Al1 Ga2 Y6 Zn3 in Immm, ε = +3.6% along [001], all other strain components zero; DFT-r2SCAN; mean NN distance: 3.087 Å; minimum first-shell coordination distance d_min of Zn: 3.076 Å; longest Zn bond length in the first coordination shell: 3.705 Å
Ga5 P4 Sb1 in R3m, at a pressure of 4.5 GPa; SG4; cell volume per atom: 20.3 Å3/atom
Ca3 S8 Sn1 Sr3 in R-3m, ε = +3% along [11-20], all other strain components zero; DFT-PBEsol (remark: doubtful); one-third of the trace of the high-frequency dielectric tensor: 5.027; static refractive index n(0) averaged over directions: 2.242
In2 N4 Sc1 Y1 in Pmm2, -2% [001] uniaxial strain; PBEsol on HSE06 bands with spin–orbit coupling; electron mobility (directional average, 300 K): 488.1 cm2/V·s; electron mobility μ_e in the loading direction at T = 300 K: 647.2 cm2/V·s; average electron mobility perpendicular to the stress at 300 K: 408.6 cm2/V·s
As2 Ga3 In1 P2 in Amm2; SevenNet-0 (machine-learned potential); lowest optical phonon frequency at Γ (imaginary shown as negative): 62.65 cm-1
Cd1 Mg1 Zn2 in I4/mmm; DFT-PBEsol; lowest optical phonon frequency at Γ (imaginary shown as negative): 95.91 cm-1
H5 Ir1 Sr2 in I4mm, ε = +3.6% along [001], all other strain components zero; DFT (LDA); lowest optical phonon frequency at Γ (imaginary shown as negative): 109.8 cm-1
Hf1 Zn3 Zr4 in P4/mmm; DFT-HSE06; electronic DOS in a window of about ±0.2 eV centered on the Fermi energy: 0.518 states/eV per atom
Al3 Mo2 in P4/m; DFT (LDA); electronic DOS in a window of about ±0.2 eV centered on the Fermi energy: 0.588 states/eV per atom
AgSbSe in Pmn21; r²SCAN-L; electronic DOS in a window of about ±0.2 eV centered on the Fermi energy: 0.355 states/eV per atom
InGa2N3 in Imm2, -1% biaxial strain in the (100) plane; DFT-PBEsol; longest In bond length in the first coordination shell: 2.141 Å; strain along the (100) plane normal: 0.671 %
Al3 Co1 Ga2 Sc3 in P-62m; DFT-r2SCAN; cell volume per atom: 17.0 Å3/atom